DFT results

(2×1)-reconstructed Si(100) surface with each dimer atom capped by a single F, etch step (*Ge)2(*GeF)SiF + HF(g) → (*Ge)(*GeF)SiF2 + *GeH (HF breaking the Si-Ge back bond; Ge in place of three of the site's Si neighbours), 1.18 nm² slab model
functional: transition-state theory on rev-vdW-DF2//r²SCAN+rVV10
remark: r2SCAN+rVV10 missed its lab check on barriers
log10 of the reaction rate per free site in s⁻¹ from the gas phase at 1 Torr and 25 °C: -13.9
log10 of the reaction rate per free site in s⁻¹ from the gas phase at 1 Torr and 250 °C: -6.7
log10 of the reaction rate per free site in s⁻¹ from the gas phase at 1 Torr and 600 °C: -2.8
log base 10 of the per-second reaction rate constant of the adsorbed species at 25 °C: -9.8
log base 10 of the per-second reaction rate constant of the adsorbed species at 250 °C: -0.6
log base 10 of the per-second reaction rate constant of the adsorbed species at 600 °C: 4.3

α-cristobalite SiO₂(101) with 4.9 single Si-OH groups per nm², reaction O-SiMe2(NMe2)* + NH2 → O-SiMe2(NMeCH2)* + NH3 (hydrogen abstraction by a radical; following O-H* + SiMe2(NMe2)2 → O-SiMe2(NMe2)* + HNMe2; the grafted Si is bonded to one O of the surface), lateral cell area of 1.63 nm²
functional: transition-state theory on HSE06-D3(BJ)//r²SCAN+rVV10
remark: not checked against measurements; depends on whether the radical takes a hydrogen bond
log10 of the reaction rate per free site in s⁻¹ from the gas at 1 Torr and 100 °C: 3.0
log10 of the reaction rate per free site in s⁻¹ from the gas at 1 Torr and 200 °C: 3.0
log10 of the reaction rate per free site in s⁻¹ from the gas at 1 Torr and 300 °C: 3.1
log10 of the reaction rate per free site in s⁻¹ from the gas at 1 Torr and 400 °C: 3.2